Computed values

Si(100)-(2×1):Cl with Cl–Si–Si–Cl dimers, C atom (in C4H10Al; bonded to 2 H, C and Al; one of 2 alike) of reacted AlEt3 (split into C4H10AlCl (with Cl from the slab, with no bond to the surface) and C2H5 (on Si)), surface coverage 0.85 nm⁻²
functional: r2SCAN+rVV10
remark: other products may be lower
bond distance R(C–H): 1.10 Å
C-C bond distance: 1.53 Å
bond distance R(C–Al): 1.95 Å
z − z(top heavy atom of the adsorbate-free surface): 2.6 Å

TMS-functionalized α-cristobalite SiO2(101) with 2.4 O-TMS and 2.4 OH per nm², C atom (in a molecule with no bond to the surface; bonded to 3 H and C; 3.3 Å above the adsorbate-free surface's top heavy atom) of intact adsorbed acetylacetone (enol), surface coverage 0.61 nm⁻²
functional: r2SCAN+rVV10
remark: one of several forms of this termination; at best metastable, as a reacted form is lower
bond distance R(C–H): 1.09 Å
C-C bond distance: 1.48 Å